DFT results

## Ca2Zn5In [Cmcm]
DFT (r2SCAN) results
CIE L*: 85
a* (CIELAB colour): 0.00
CIELAB b*: 10
chroma (C*ab): 10

## Nb3Ir4Ga [P4/mmm, tetragonal]
DFT (r2SCAN) results
CIE L*: 80
a* (CIELAB colour): -3
CIELAB b*: -1
chroma (C*ab): 3

## Pd3Au3Al [Cmmm]
DFT (r2SCAN) results
CIE L*: 80
a* (CIELAB colour): 1
CIELAB b*: 5
chroma (C*ab): 5

## Y3Ni6Si2 [Im-3m, cubic]
DFT (r2SCAN) results
CIE L*: 84
a* (CIELAB colour): -5
CIELAB b*: 17
chroma (C*ab): 18

## CaRh6Bi4 [P-6m2, hexagonal]
DFT (r2SCAN) results
CIE L*: 78
a* (CIELAB colour): -1
CIELAB b*: 5
chroma (C*ab): 5

## ScMnCu4Ga2 [P4/mmm, tetragonal]
DFT (r2SCAN) results
CIE L*: 75
a* (CIELAB colour): 4
CIELAB b*: 7
chroma (C*ab): 9

## Sc6IrGa5 [Cmmm, orthorhombic]
DFT (r2SCAN) results
CIE L*: 79
a* (CIELAB colour): 1
CIELAB b*: 3
chroma (C*ab): 3

## LaNi3Ga2 [P6/mmm, hexagonal]
DFT (r2SCAN) results
CIE L*: 79
a* (CIELAB colour): 2
CIELAB b*: 7
chroma (C*ab): 7